Calculated properties

| formula | space group | system | method | remark | result | experiment |
|---|---|---|---|---|---|---|
| (110) cubic PdRhScMg surface | F-43m, No. 216 | slab thickness = 11.2 Å | PBEsol | - | near-Fermi-level density of states (DOS, window half-width ≈ 0.2 eV) 0.502 states/eV per atom | - |
| tetragonal InAu$_{2}$Mg$_{7}$ | I4/mmm, No. 139 | neutral Va$_\text{In}$ defect, periodic cell with 50 atoms | r2SCAN | - | near-Fermi-level density of states (DOS, window half-width ≈ 0.4 eV) 0.368 states/eV per atom | - |
| LaRhIn | P31m | - | r2SCAN | - | near-Fermi-level density of states (DOS, window half-width ≈ 0.4 eV) 0.708 states/eV per atom | - |
| B2 AlRh | - | Pt$_\text{Rh}$ defect, 1 of 16 replaced | AM05 | - | near-Fermi-level density of states (DOS, window half-width ≈ 0.4 eV) 0.389 states/eV per atom | - |
| Ca3Pt2Ga4 | C2/m | Au substituting for Pt, 1 in 6 | PBEsol | - | near-Fermi-level density of states (DOS, window half-width ≈ 0.4 eV) 0.488 states/eV per atom | - |
| (010) monoclinic NiVGe surface | P2$_{1}$/m, No. 11 | slab thickness = 6.1 Å | HSE06 | - | calculated E$_{g}$ 0.00 eV | - |
| MoW$_{4}$S$_{6}$Te$_{4}$ | - | Br$_\text{S}$ defect (site 2 of 6) in a sheet, 1 of 18 replaced | r2SCAN | doubtful: the run may have ended in a false, metastable or unconverged electronic or spin state | workfunction 3.63 eV | - |
| Ti3WMo2B4 | Amm2 | neutral B vacancy (site 1 of 3), 30-atom cell, from the pure elements | OFR2 | doubtful: it includes the strain energy of another functional's geometry | defect formation enthalpy ΔH$_{f}$ 2.85 eV | - |
| (110) tetragonal NiTi$_{2}$ surface | I4/mmm, No. 139 | slab thickness = 12.6 Å | r2SCAN | - | average nearest-neighbor distance 2.503 Å; film thickness t from the outermost nuclear positions 10.44 Å; minimum distance between any two atoms 2.441 Å | - |
| MgZn2Se3 | I-4m2 | - | vdW-DF3-opt1 | doubtful: it includes the strain energy of another functional's geometry | E$_{form}$ -0.86 eV/atom | - |
| IrRhZnGa | F-43m | (110) surface, 4.2 Å film | HSE06 | doubtful: it includes the strain energy of another functional's geometry | surface energy 2.02 J/m^2 | - |
| rhombohedral GaIn$_{3}$PSb$_{3}$ | R3m, No. 160 | - | r2SCAN | - | unit cell dimension a 4.446 Å; unit cell dimension c 43.71 Å; calculated density 5.395 g/cm3; average nearest-neighbor distance 2.669 Å; minimum distance between any two atoms 2.560 Å | - |
| ScLa$_{2}$ | - | slab cut parallel to the (110) plane, ca. 10 Å thick, outermost lanthanum exchanged for yttrium | HISS | - | calculated E$_{g}$ 0.00 eV | - |
| YScSi | I4/mmm | - | MS1 | - | near-Fermi-level density of states (DOS, window half-width ≈ 0.2 eV) 1.080 states/eV per atom | - |
| (110) tetragonal NiPt$_{5}$Co$_{4}$ surface | P4/mmm, No. 123 | slab thickness = 3.8 Å | r2SCAN | - | workfunction 5.21 eV | - |
| monoclinic Mg$_{2}$Ge$_{2}$PSbAs$_{2}$ | C2, No. 5 | - | PBEsol | - | atomic volume 25.4 A^3/atom | - |
| (010) monoclinic AcHO$_{2}$ surface | P2$_{1}$/m, No. 11 | slab thickness = 12.2 Å | LDA | - | VBM depth below vacuum 4.18 eV | - |
| Y4SiPTe2 | P2/m | point defect Sn(Si), 1 in 4 | LDA | doubtful: it includes the strain energy of another functional's geometry | substitution energy 0.42 eV | - |
| tetragonal Ni$_{2}$SrP$_{2}$ | I4/mmm, No. 139 | - | PBEsol | - | minimum optical phonon frequency ω$_{min}$ at the Γ point (imaginary modes negative) 94.02 cm-1 | - |
| orthorhombic PdNi$_{2}$Co$_{2}$Si$_{10}$ | Imm2, No. 44 | - | revTPSS | - | near-Fermi-level density of states (DOS, window half-width ≈ 0.4 eV) 0.192 states/eV per atom | - |
| monoclinic Ni$_{3}$Se$_{4}$O$_{10}$Cl$_{2}$ | C2/m, No. 12 | Fe$_\text{Ni}$ defect (site 1 of 2), with 11.1% iron | PBEsol | not the ground state | total magnetic moment per cell 20 μ_B; largest atomic spin magnetic moment 3.546 μ_B | - |
| tetragonal SnInCo$_{2}$La$_{10}$ | I4/mmm, No. 139 | - | SevenNet-l3i5 (machine-learned potential) | - | highest Gamma-point phonon wavenumber of the calculated cell 105.0 cm-1 | - |
| (101) tetragonal CuSO$_{4}$ surface | P-42c, No. 112 | slab thickness = 11.8 Å | PBEsol | - | average nearest-neighbor distance 1.563 Å; film thickness t from the outermost nuclear positions 10.12 Å; minimum distance between any two atoms 1.429 Å | - |
| (010) anticotunnite Li$_{2}$O surface | - | slab thickness = 4.6 Å | HSE12s | - | VBM depth below vacuum 4.86 eV | - |
| rhombohedral AlScLa$_{2}$O$_{6}$ | R-3, No. 148 | - | PBEsol | doubtful | orientationally averaged effective hole mass (harmonic average) 1.011 m_e | - |
| monoclinic GaSe | C2/m, No. 12 | atomically thin sheet, 2-layer-thick film | SOGGA | - | VBM depth below vacuum 5.41 eV | GaSe (phase not stated): ionisation energy = 5.4 eV |
| rhombohedral ZnIr$_{2}$Sr | R-3m, No. 166 | neutral Va$_\text{Zn}$ defect, 32 atoms per supercell, pure elements as reference | PBEsol | - | defect formation enthalpy ΔH$_{f}$ 2.25 eV | - |
| tetragonal SnGa$_{5}$Ti$_{4}$ | P4/m, No. 83 | - | MACE-MPA-0 (machine-learned potential) | - | atomic volume 16.5 A^3/atom | - |
| Ba3Rh | Cmcm | - | r2SCAN | - | near-Fermi-level density of states (DOS, window half-width ≈ 0.2 eV) 0.924 states/eV per atom | - |
| (110) tetragonal CuRu$_{2}$NbTa$_{2}$ surface | P4mm, No. 99 | slab thickness = 4.3 Å | HSE12s | - | calculated E$_{g}$ 0.00 eV | - |
| tetragonal MnNbLaGe$_{2}$ | I-4m2, No. 119 | - | PBEsol | - | unit cell dimension a 4.042 Å; unit cell dimension c 11.74 Å; calculated density 7.477 g/cm3; average nearest-neighbor distance 2.694 Å; minimum distance between any two atoms 2.580 Å | - |
| Zr2GaSb3 | P-4m2 | - | r2SCAN | - | near-Fermi-level density of states (DOS, window half-width ≈ 0.4 eV) 0.343 states/eV per atom | - |